DFT results

Q: What does r2SCAN give for an In atom (bonded to 6 O; 3.85 Å from the defect) at an O vacancy holding one H (charge -1; as H on metal; the missing O was bonded to 2 In, 1 Ga and 1 Zn; nearest metals Zn at 1.8 Å, Ga at 1.9 Å, In at 2.0 Å, In at 2.6 Å and In at 3.8 Å) in amorphous InGaZnO4 with a low mass density of 5.24 g cm⁻³ (remark: not checked against measurements; a learned potential made the glass; it may ionize in a larger cell; metals trap two of the electrons, and in HSE06 such forms are almost never as stable as charge +1; without the cell's charged background, about 0.2 eV higher per unit of positive charge; with the core hole its sign may differ)?
A: The In 1s XPS binding energy shift (initial-state approximation) referenced to the mean of all In sites in the defect-free film is 0.02 eV and the In 1s BE shift (initial state only, same atom, defective minus pristine) is 0.08 eV.